Relaxed structures from a DFT study of the aqueous cleavage of the Si-O bond of Si(OH)F2-OH by HF; 3 further explicit waters

They can include metastable forms and fragments. Learned potentials proposed many of the starting structures.

The reactants' complex (3 F, 9 H, 5 O and 1 Si atoms, singlet), relaxed in B3LYP-D4 in a continuum of water:
18
pbc="F F F"
O 0.937 -1.843 0.386
Si 0.711 -1.649 -1.189
F 1.594 -0.398 -1.704
F 1.386 -2.91 -1.901
O -0.783 -1.527 -1.741
F -2.264 0.445 -1.183
O 1.213 2.279 -0.588
O -0.43 -0.453 2.223
O -1.062 1.538 0.518
H 0.422 -1.342 1.074
H -1.389 -0.747 -1.53
H -0.843 0.847 1.201
H 1.892 2.552 0.049
H 1.569 1.476 -1.007
H -1.203 -0.921 2.582
H 0.101 -0.203 2.997
H -0.184 1.84 0.128
H -1.665 1.016 -0.317

The products' complex (3 F, 9 H, 5 O and 1 Si atoms, singlet), relaxed in B3LYP-D4 in a continuum of water:
18
pbc="F F F"
O 0.972 -1.226 -1.744
Si -0.568 -1.556 -1.83
F -0.857 -2.464 -3.103
F -1.507 -0.278 -1.977
O -1.487 0.561 1.297
F -1.142 -2.358 -0.579
O 1.945 0.203 0.093
O 0.609 -0.968 2.176
O 0.153 2.316 -0.139
H -1.964 1.05 1.984
H -0.985 1.244 0.798
H -0.217 -0.48 1.929
H 1.418 1.032 0.017
H 1.578 -0.24 0.901
H 1.396 -0.637 -0.996
H 0.426 -1.896 1.965
H -0.119 2.512 -1.05
H 0.348 3.18 0.258

An intermediate (3 F, 9 H, 5 O and 1 Si atoms, singlet), relaxed in B3LYP-D4 in a continuum of water:
18
pbc="F F F"
O 1.782 -0.919 -2.926
Si 1.305 0.367 -1.998
F -0.128 0.49 -2.864
F 1.732 1.882 -2.439
O 0.344 0.205 -0.579
F 2.658 0.263 -0.989
O -1.727 -0.047 2.504
O 0.961 0.002 1.857
O -2.149 0.231 -0.217
H 2.639 -1.295 -2.678
H 0.709 0.103 0.387
H -0.694 0.209 -0.548
H -2.042 0.685 3.06
H -2.071 -0.85 2.929
H 0.045 -0.062 2.222
H 1.399 -0.83 2.098
H -2.621 -0.535 -0.58
H -2.142 0.101 0.763

The reactants' complex (3 F, 9 H, 5 O and 1 Si atoms, singlet), relaxed in B3LYP-D4 in a continuum of water:
18
pbc="F F F"
O -0.047 1.339 1.451
Si -1.56 0.839 1.273
F -2.48 2.146 1.205
F -2.08 0.057 2.568
O -1.838 -0.153 0.033
F -0.922 0.603 -2.299
O 0.038 -2.383 0.185
O 1.447 0.718 -2.038
O 1.755 -0.312 0.419
H 0.699 0.752 1.134
H -0.748 -1.807 0.112
H -1.545 0.116 -0.878
H -0.121 -2.92 0.977
H 1.258 -1.174 0.391
H 1.75 1.64 -2.04
H 0.122 0.672 -2.195
H 2.612 -0.49 0.834
H 1.661 0.358 -1.133
